First-principles data

Hydrogen at an interstitial site in B1 PbS was studied in DD-RSH-CAM, where its distance from the H atom to its nearest neighbour, S (charge +1) equals 1.36 Å.
Hydrogen at an interstitial site in zinc-blende ZnS was studied in r²SCAN, where its distance from the H atom to its nearest neighbour, S (charge +1) equals 1.35 Å.